DFT results

gas-phase dissociative ionization e⁻ + InCl3(PMe3) → InCl2(PMe3) + Cl⁺ + 2 e⁻ by r2SCAN-D4//ωB97X-D3(BJ) (remark: not checked against measurements) → thermodynamic energy threshold E_thr at 0 K 17.00 eV
the gas-phase protolysis NbF5 + CH3OH → Nb(CH3O)F4 + HF by transition-state theory with Eckart tunneling on ωB97M-V//ωB97X-D3(BJ) (remark: this method missed its lab check on rates) → log₁₀ of the rate coefficient in cm³ molecule⁻¹ s⁻¹ at 100 °C in the high-pressure limit -13.9, log₁₀ of the rate coefficient in cm³ molecule⁻¹ s⁻¹ at 200 °C in the high-pressure limit -13.9, log₁₀ of the rate coefficient in cm³ molecule⁻¹ s⁻¹ at 300 °C in the high-pressure limit -13.9, log₁₀ of the rate coefficient in cm³ molecule⁻¹ s⁻¹ at 400 °C in the high-pressure limit -13.8
single Hf vacancy in a freestanding 1T-HfSe2 monolayer by r2SCAN+rVV10 (remark: one charge is never the lowest in HSE06 (negative U); such values missed their lab check) → E(-1/0) - E_VBM 0.74 eV, E_CBM - E(-1/0) 0.21 eV, charge-state transition energy E(0/-1) on the absolute vacuum scale -5.16 eV, E(-2/-1) - E_VBM 0.65 eV, E_CBM - E(-2/-1) 0.30 eV, charge-state transition energy E(-1/-2) on the absolute vacuum scale -5.25 eV
reaction MoCl4(g) + CH3OH(g) → Mo(s) + CO(g) + 4 HCl(g) by rev-vdW-DF2 (remark: this method missed its lab check, putting depositions too far uphill) → electronic energy change of the reaction, ΔE 2.04 eV, ΔG_rxn (200 °C, each gas at 1 bar) -0.15 eV, ΔG_rxn (300 °C, each gas at 1 bar) -0.52 eV, ΔG_rxn (400 °C, each gas at 1 bar) -0.89 eV
wurtzite GaN with Sc on 25% of the cation sites, (0001) film at 0% biaxial strain, one quasi-random Ga36Sc12N48 cell, uniform polarization reversal through the layered hexagonal structure by DFT (r2SCAN) (remark: not checked against measurements) → ΔEsw (switching barrier) 385.6 meV per formula unit, energy of the switched state referenced to the as-built state, dopants staying on the same sites 2.1 meV per formula unit
tetragonal LaRuSi in P4/nmm, cell and coordinates from the r²SCAN meta-GGA by LAK → a-axis ρ₀λ figure of merit in the constant-mean-free-path approximation 17.6 ×10⁻¹⁶ Ω m², c-axis ρ₀λ figure of merit in the constant-mean-free-path approximation 12.6 ×10⁻¹⁶ Ω m², ρ×λ figure of merit (constant mean free path, from the isotropic average of the conductivity tensor) 15.5 ×10⁻¹⁶ Ω m²
amorphous phase of In-Ga-Zn-O with 3:2:1 cation stoichiometry, O atom (bonded to 2 In and 1 Zn; 2.72 Å from the defect) at an O vacancy (charge +2; the missing O was bonded to 3 In and 1 Ga; nearest metals Ga at 2.1 Å, In at 2.3 Å, In at 2.4 Å, In at 2.8 Å and Zn at 2.9 Å) by DFT (r2SCAN) (remark: not checked against measurements; a learned potential made the glass; includes a lasting rearrangement of the glass; without the cell's charged background, about 0.2 eV higher per unit of positive charge; with the core hole its sign may differ) → O 1s XPS binding energy shift (initial-state approximation) referenced to the mean of all O sites in the defect-free film -0.24 eV, initial-state oxygen 1s core-electron binding energy minus that of the same atom without the defect 0.05 eV
orthorhombic ZrSi2 in Cmcm, (130) slab, outer planes as cut: Zr/Si/Si/Zr at depths of 0.0/0.1/1.0/1.1 Å, axes: 3.7 × 14.8 × 3.7 Å by r2SCAN+rVV10//rev-vdW-DF2 (remark: not checked against measurements) → surface energy γ (at mid-range chemical potentials) 2.07 J/m^2